We ran DFT-r2SCAN on the (101) surface of monoclinic NbLi₅O₅ (#12) and found that its surface energy is 0.89 J/m2.

When the (01-2) surface of triclinic Ga₂BaSiSe₆ (#1) is calculated with DFT-r2SCAN, the surface energy is 0.46 J/m2.

When the (11-2) surface of monoclinic OsTaTi₄ (#12) is calculated with DFT-r2SCAN, the surface energy is 2.29 J/m2.

We ran DFT-r2SCAN on the (22-1) surface of monoclinic Fe₃Mn₂ (#15) (remark: perhaps lowered by a distortion) and found that its surface energy is 1.84 J/m2.

We ran DFT-r2SCAN on the (001) surface of MgAgSb (I-4c2) and found that its surface energy is 0.50 J/m2.

We ran DFT-r2SCAN on the (112) surface of TiFe2B4 (Immm) and found that its surface energy is 2.32 J/m2.

We ran DFT-r2SCAN on the (11-20) surface of rhombohedral Ga₃Ni₄Ge (#146) (no spin) and found that its surface energy is 1.48 J/m2.

We ran DFT-r2SCAN on the (010) surface of orthorhombic Nb₅Hf (#65) and found that its surface energy is 2.11 J/m2.

When the (10-10) surface of Ti4SiN3 (P63/mmc) is calculated with DFT-r2SCAN, the surface energy is 1.65 J/m2.

We ran DFT-PBEsol on the (130) surface of orthorhombic In₂IrLa (#63) and found that its surface energy is 0.98 J/m2.

We ran DFT-r2SCAN on the (10-13) surface of YZrB4 (P6/mmm) and found that its surface energy is 2.61 J/m2.

When the (001) surface of orthorhombic RhCaAs₂ (#63) is calculated with r2SCAN+rVV10, the surface energy is 0.76 J/m2.